Calculated properties

LaLu2TaO7 in Cmcm by r2SCAN → longest distance from Ta to its first shell of neighbours 2.005 Å
orthorhombic Hf$_3$Ta$_3$Si$_4$ in Amm2, -2% uniaxial deformation along [100] by r2SCAN → longest distance from Ta to its first shell of neighbours 2.711 Å, mean transverse strain 0.568 %
orthorhombic Ta$_3$V$_3$N$_{10}$ in Amm2, under biaxial strain of +0.5% in the (001) plane by r2SCAN → longest distance from Ta to its first shell of neighbours 2.161 Å, strain normal to the (001) plane -0.405 %
double perovskite LiLa$_2$TaO$_6$, pressurized to 3 GPa by HSE06 → longest distance from Ta to its first shell of neighbours 1.984 Å, change in volume -2.761 %
TaTiSi3C5 in Cm, +1% uniaxial strain along [001] by r2SCAN → longest distance from Ta to its first shell of neighbours 2.081 Å, mean transverse strain -0.213 %